With PET-MAD-S 1.6 (machine-learned potential), we obtain for Cd5MgSSe5 (space group R3) a bulk elastic modulus of 50 GPa.

With DFT (r2SCAN), we obtain for MgLaPt2P2 (magnesium lanthanum platinum phosphide) (space group P-3m1) a bulk elastic modulus of 114 GPa.

With DFT-PBEsol, we obtain for SnSbAsO6 (space group P312) a bulk elastic modulus of 112 GPa.

With HISS, we obtain for MgCoGa intermetallic (space group I4mm) (remark: doubtful) a bulk elastic modulus of 45 GPa.

With SevenNet-l3i5 (machine-learned potential), we obtain for Cs2La2ZnCdTe6 (space group Amm2) a bulk elastic modulus of 14 GPa.

With PET-MAD-S 1.6 (machine-learned potential), we obtain for La2PdCuZn4 intermetallic (space group Amm2) a bulk elastic modulus of 71 GPa.

Calculations on In2Ga3P3As2 (space group R3m) with PET-OMAD-S (machine-learned potential) yield a bulk elastic modulus of 66 GPa.

With DFT-PBEsol, we obtain for pyrite-type osmium dioxide a bulk elastic modulus of 347 GPa.